[GGA-PBEsol] TiNbC [Cm] (remark: doubtful: the cell and its end members may not have kept one structure): enthalpy of mixing ΔH_mix from the P-3m1 end members Nb2C and Ti2C = -4.222 meV/atom